First-principles data

* CH3CH2I(a) → C2H5(a) + I(a) on the Rh(111) surface with a preadsorbed fluorine density of 9.9 atoms/nm², 1.01 nm² cell: r²SCAN+rVV10//rev-vdW-DF2 (remark: the same calculation in rev-vdW-DF2 missed its lab check on clean surfaces' barriers; any barrier to entering the layer is left out; the slab's lower magnetic state isn't used) TS energy vs. gas-phase reactant -1.42 eV
* reaction Ir(EtCp)(chd)* → Ir(cyclo[C(CHCH3)CHCHCHCH])(chd)* + H* on Ir(111) precovered with 5.6 CO per nm², 1.61 nm² cell, chd: 1,3-cyclohexadiene: RPBE//rev-vdW-DF2 (remark: any barrier to entering the layer is left out) TS energy vs. gas-phase reactant 2.00 eV
* reaction HCOOH* → HCO* + OH* on Ru(0001) precovered with 1.3 dmpd per nm², 1.59 nm² cell, dmpd: 2,4-dimethylpentadienyl: RPBE//rev-vdW-DF2 (remark: any barrier to entering the layer is left out) TS energy vs. gas-phase reactant 0.49 eV
* the reaction Mo(N(CH3)2)4* → Mo(CH3NCH2)(N(CH3)2)3* + H* on Mo(110) precovered with 5.7 CH3 per nm², 1.75 nm² cell: r²SCAN+rVV10//rev-vdW-DF2 (remark: the same calculation in rev-vdW-DF2 missed its lab check on clean surfaces' barriers; any barrier to entering the layer is left out) TS energy vs. gas-phase reactant -0.52 eV
* reaction SiH3N(C(CH3)(NCH(CH3)2))(CH(CH3)2)* → SiH2N(C(CH3)(NCH(CH3)2))(CH(CH3)2)* + H* on Ni/Si-terminated NiSi(010) (axes b < a < c): r²SCAN+rVV10//rev-vdW-DF2 (remark: the same calculation in rev-vdW-DF2 missed its lab check) TS energy vs. gas-phase reactant -2.65 eV